We ran r2SCAN+rVV10 on the Na<sub>6</sub>MgTi<sub>3</sub>Si<sub>2</sub>O<sub>8</sub>(PO<sub>4</sub>)<sub>4</sub>(110) surface (No. 1) (remark: may be polar) and found that its γ<sub>surf</sub> is 0.9 J m⁻².

When the MoAlB MAB phase(010) surface (slab: large) is calculated with RPBE, the RPBE-calculated adsorption energy E<sub>ads</sub> for H<sub>2</sub>O is -0.48 eV, the RPBE-calculated adsorption energy E<sub>ads</sub> for NH<sub>3</sub> is -0.83 eV and the RPBE adsorption energy difference (H<sub>2</sub>O minus NH<sub>3</sub>) is 0.35 eV.

We ran derived from HSE06, and from the study of self-trapping (r2SCAN, with the carrier's self-interaction removed), with any spin-orbit correction on Zn2TiO4 (P4322) and found that its calculated bandgap with any SOC correction, minus the depth of the hole polaron level is 2.88 eV.

We ran r2SCAN on U2Co3Al9 (Cmcm) and found that its calculated electronic band gap is 0.0 eV.

We ran r2SCAN+rVV10 on CuIn31Te16S32 (Cm) and found that its K<sub>0</sub> is 20 GPa.

When ZnAlPS (No. 160) (start: r²SCAN) is calculated with G₀W₀@r2SCAN, the lowest direct r2SCAN+G0W0 bandgap is 3.47 eV and the difference between the direct and fundamental band gaps (G0W0 from r2SCAN) is 0.07 eV.

When the Ti<sub>2</sub>N<sub>2</sub>F(110) surface (No. 139) is calculated with r2SCAN, the work function Φ is 3.5 eV.

We ran HSE06 on Tl<sub>2</sub>MgSnSe<sub>4</sub> (No. 121) and found that its calculated lowest direct bandgap is 1.07 eV.

When Er<sub>2</sub>C<sub>2</sub>Se (No. 15) is calculated with r2SCAN, the elongation of the Wulff polyhedron is 1.01, the flatness of the Wulff polyhedron is 1.019, the percentage area of the main crystallographic form in the equilibrium habit is 65 %, the surface energy weighted by Wulff facet area fractions is 0.77 J m⁻², the energy of formation of a 5 nm nanocrystal is -0.990 eV atom⁻¹ and the Wadell sphericity of the Wulff polyhedron is 0.82.

We ran r2SCAN on FeCo4Al (C2/m) and found that its K<sub>0</sub> is 179 GPa.

When Hg on Te's site in HgTe (P3221) is calculated with the study of a defect in DD-RSH-CAM (with r2SCAN+rVV10's lattice and size correction), the DD-RSH-CAM acceptor transition level of the defect relative to the valence band maximum is 0.70 eV and the distance of the deepest charge transition level from the closer band edge, calculated with DD-RSH-CAM is 0.15 eV.

We ran r2SCAN on BaAuO<sub>2</sub> (No. 12) and found that its V/N is 18 Å³ per atom.

We ran r2SCAN on Ti<sub>2</sub>BN (No. 63) (elements: metals) and found that its minimum swap energy ΔE<sub>swap</sub> over pairs of unlike atoms is 6.90 eV.

When CoZr6Cl15 (Im-3m) is calculated with r2SCAN+rVV10, the E<sub>form</sub> is -2.0 eV atom⁻¹.

When the T′-La<sub>2</sub>PdO<sub>4</sub>(103) surface (No. 139) is calculated with r2SCAN (remark: on (103), with the saddle 0.25 eV below the gas), the r2SCAN activation energy for H<sub>2</sub> dissociation from the gas phase is 0 eV.

We ran r2SCAN+rVV10 on CdZn<sub>2</sub>Te<sub>2</sub>S (No. 36) and found that its shear modulus G is 22 GPa and its tensile modulus is 59 GPa.